Within DFT-r2SCAN, monoclinic AgYSrS3 (P2_1/m, No. 11) (remark: without LO-TO splitting) is found to have a highest Γ-point phonon frequency of 293 cm^-1.
cubic TiInAg3Te4 (P-43m, No. 215) was studied in r2SCAN+rVV10 (remark: has imaginary modes; without LO-TO splitting), where its highest Γ-point phonon frequency equals 263 cm^-1.
Free carriers (electrons) in half-Heusler NiTmSb was studied in DFT-HSE06, where its Seebeck coefficient α for a doping density of 1e+18/cm³ at room temperature equals -578 μV/K, its Seebeck coefficient α for a doping density of 1e+19/cm³ at room temperature equals -381 μV/K, its Seebeck coefficient α for a doping density of 1e+20/cm³ at room temperature equals -189 μV/K and its Seebeck coefficient α for a doping density of 1e+21/cm³ at room temperature equals -48 μV/K.
KInTe2 (I4/mcm) was studied in r2SCAN+rVV10, where its computed direct gap Eg^dir equals 1.53 eV and its computed band gap in the presence of spin-orbit coupling equals 1.19 eV.
orthorhombic Sb3AsS6 (Pmc2_1, No. 26) was studied in r2SCAN and r2SCAN+rVV10, where its maximum polar LO phonon wavenumber equals 371 cm^-1.
SrFeRuO6 (P312) was studied in r2SCAN+U, where its magnetization M equals 0.00 μB/atom.
cubic sodium antimonide was studied in r2SCAN+rVV10, where its average frequency weighted by the Na partial VDOS equals 137 cm^-1 and its average frequency weighted by the Sb partial VDOS equals 79 cm^-1.
YBiO4 (P2/c) (at 600 K) was studied in DFT-r2SCAN, where its median free path ℓ of the phonons that carry heat equals 4.4 nm, its median vg (heat carriers) equals 2.5 km/s and its median τ of heat-carrying phonons equals 1.9 ps.
cubic Be3ZnTe4 (P-43m, No. 215) was studied in DFT-r2SCAN, where its rms atomic displacement of zinc per Cartesian direction at 0 K equals 0.046 Å, its rms atomic displacement of beryllium per Cartesian direction at 0 K equals 0.071 Å and its rms atomic displacement of tellurium per Cartesian direction at 0 K equals 0.037 Å.
SrLaCoFeO6 (Cm) was studied in r2SCAN+U, where its phonon free energy Fph(50 K) equals 57 meV per atom, its phonon free energy Fph(100 K) equals 55 meV per atom, its phonon free energy Fph(200 K) equals 45 meV per atom, its phonon free energy Fph(298 K) equals 27 meV per atom, its phonon free energy Fph(600 K) equals -66 meV per atom and its phonon free energy Fph(1000 K) equals -247 meV per atom.
Within r2SCAN+U, monoclinic NiMg5O6 (C2/m, No. 12) (at 600 K) is found to have a frequency ω at which the normalized cumulative κL reaches 50% of 110 cm^-1 and a frequency ω at which the normalized cumulative κL reaches 90% of 376 cm^-1.
monoclinic BaSiP2O8 (C2/m, No. 12) was studied in DFT-r2SCAN, where its √⟨u_a²⟩ of P at 298 K equals 0.062 Å, its root-mean-square displacement of phosphorus atoms along b at 298 K equals 0.059 Å, its P c-axis RMS displacement at 298 K equals 0.063 Å, its √⟨u_a²⟩ of O at 298 K equals 0.085 Å, its root-mean-square displacement of oxygen atoms along b at 298 K equals 0.087 Å and its O c-axis RMS displacement at 298 K equals 0.084 Å.